First-principles data

Within rev-vdW-DF2, H/Pd(100) (1.6 H atoms/nm², most stable site) is found to have a lowest of the three H normal-mode frequencies in a rigid host of 228 cm^-1, a wavenumber ν̃ of the second highest of three localised hydrogen vibrations in a static lattice of 1154 cm^-1 and a highest of the three H normal-mode frequencies in a rigid host of 1210 cm^-1.
Within r2SCAN meta-GGA, an extra H atom in amorphous Ti60Ni40 (in one cell, at the most stable site, with nearby atoms Ti 1.85, Ti 1.87, Ti 1.89, Ti 1.89 Å away) (remark: a learned potential made the glass) is found to have a lowest of the three normal-mode frequencies of hydrogen in a rigid host of 1136 cm^-1, a frozen-host H vibrational frequency ν2 (second of three in ascending order) of 1279 cm^-1 and a highest of the three normal-mode frequencies of hydrogen in a rigid host of 1323 cm^-1.
atomic H on the Al-terminated θ-CuAl2(001) surface (the most weakly bound atom of an adsorbed layer of 9.6 H atoms/nm² (7 per cell), with the others left on the surface, most stable site) was studied in rev-vdW-DF2, where its lowest of the three H normal-mode frequencies in a rigid host equals 395 cm^-1, its wavenumber ν̃ of the second highest of three localised hydrogen vibrations in a static lattice equals 478 cm^-1 and its highest of the three H normal-mode frequencies in a rigid host equals 1755 cm^-1.
atomic H on the stepped Mo(321) surface (the most weakly bound atom of an adsorbed layer of 14.4 H atoms/nm² (8 per cell), with the others left on the surface, most stable site) was studied in rev-vdW-DF2, where its lowest of the three H normal-mode frequencies in a rigid host equals 570 cm^-1, its wavenumber ν̃ of the second highest of three localised hydrogen vibrations in a static lattice equals 875 cm^-1 and its highest of the three H normal-mode frequencies in a rigid host equals 1270 cm^-1.